DFT results

Compound & System & Theory & Remark & Thermochemical threshold energy at 0 K [eV] \\
\hline
gas-phase dissociative ionization e⁻ + Hf(CH2tBu)Cl3 → HfCl3⁺ + CH2tBu + 2 e⁻ & - & PBE0-D3(BJ)//ωB97X-D3(BJ) & not checked against measurements & 10.94 \\
the gas-phase dissociative electron attachment e⁻ + tBuF → tBu⁻ + F & parent molecule: tert-butyl fluoride & PBE0-D3(BJ)//ωB97X-D3(BJ) & not checked against measurements & 4.99 \\
gas-phase dissociative attachment (e + Ti(SiCl3)Cl3 → SiCl3 + TiCl3⁻) & - & ωB97M-V//ωB97X-D3(BJ) & not checked against measurements & -0.53 \\
the gas-phase dissociative electron attachment e⁻ + OMCTS → C7H21O4Si4⁻ (SMILES C[Si]1O[Si](C)(C)O[Si](C)(C)O[Si](C)(C)O1) + CH3 & parent molecule: octamethylcyclotetrasiloxane & r2SCAN-D4//ωB97X-D3(BJ) & not checked against measurements & 2.56 \\